1. TaMo3 (Imma): DFT (r2SCAN) calculated band gap with SOC 0.00 eV
2. Ti2NbO6 (P-31m): r²SCAN+U B/G 1.83, longitudinal wave speed cL 9.21 km s⁻¹, shear-wave speed cs 5.18 km s⁻¹, Debye velocity 5.76 km s⁻¹, Debye temperature θD 779 K, minimum lattice contribution to the thermal conductivity 2.2 W/m-K
3. monoclinic Na2TeO3 (P21/c): DFT (r2SCAN) calculated lowest direct bandgap 3.74 eV, calculated band gap with SOC 3.65 eV
4. monoclinic Ga2Te2S (Cc): r²SCAN+rVV10 shifted to the HSE06 gap calculated optical absorption onset relative to Eg 0.30 eV, absorption threshold for vertical transitions at α = 10 μm⁻¹ 2.92 eV, direct contribution to the absorption coefficient at 589 nm 0.00 per μm, limiting efficiency of a 0.5-micrometre-thick solar cell based on the direct absorption spectrum 11.3 %
5. CaScCo4 (F-43m): DFT (r2SCAN) average volume per atom 15 Å3/atom
6. monoclinic AgPdO(AsO4) (C2/c): DFT (r2SCAN) plasma frequency 0.34 eV, RMS Fermi velocity 0.84 ×10⁵ m/s, λ × ρ0 399 ×10⁻¹⁶ Ω m², plasma frequency along the direction where it is lowest 0.25 eV, largest principal plasma frequency 0.42 eV, resistivity scaling figure of merit ρλ for the best axis 258 ×10⁻¹⁶ Ω m²
7. orthorhombic KBaI3 (Cmcm): r²SCAN+rVV10 average K Bader charge 0.85 e, average Ba Bader charge 1.50 e, average I Bader charge -0.78 e
8. monoclinic Zr4PTe5 (C2/m): r²SCAN+rVV10 (remark: metallic, and in good metals electrons carry most of the heat) B/G 1.47, longitudinal wave speed cL 4.16 km s⁻¹, shear-wave speed cs 2.49 km s⁻¹, Debye velocity 2.75 km s⁻¹, Debye temperature θD 274 K, minimum lattice contribution to the thermal conductivity 0.57 W/m-K
9. triclinic Na2Cu(SeO4)2 (P-1): r²SCAN+U energy above the ground-state hull 0.0 meV per atom, density 3.54 g/cm^3
10. monoclinic RbCrP2Se4S3 (C2): r²SCAN+rVV10 mean Cr spin magnetic moment including the spin polarization it induces 3 Bohr magnetons
11. tetragonal Rb3Mg2H7 (I4/mmm): DFT (r2SCAN) mean Rb Bader volume 26.6 Å3, mean Mg Bader volume 6.3 Å3, mean H Bader volume 13.9 Å3
12. CsCl-type PbSe: r²SCAN+rVV10 elastic modulus c11 117 GPa, elastic modulus c12 27.9 GPa, elastic modulus c44 7.7 GPa
13. La5Si2As2 (Cmce): r²SCAN+rVV10 shear modulus 29.0 GPa, modulus of elasticity in tension 76.0 GPa, transverse contraction ratio 0.31, density 6.00 g/cm^3, bulk modulus 66.3 GPa, universal anisotropy index A^U 0.89
14. monoclinic SrCa2MnCl8 (P2/m): r²SCAN+U+rVV10 ΔEf -2.5 eV atom⁻¹
15. tetragonal NaGaPo2 (I4/mcm): r²SCAN+rVV10 imaginary part of the dielectric constant due to interband transitions at 0.5 eV 0.03, imaginary part of the dielectric constant due to interband transitions at 0.75 eV 0.04, imaginary part of the dielectric constant due to interband transitions at 1 eV 0.08, imaginary part of the dielectric constant due to interband transitions at 1.25 eV 0.41, imaginary part of the dielectric constant due to interband transitions at 1.5 eV 4.9, imaginary part of the dielectric constant due to interband transitions at 2 eV 14
16. RhRuTe4 (P21/c): DFT (r2SCAN) elastic modulus c11 227 GPa, elastic modulus c12 50.9 GPa, elastic modulus c13 51.7 GPa, elastic modulus c22 230 GPa, elastic modulus c23 50.6 GPa, elastic modulus c33 227 GPa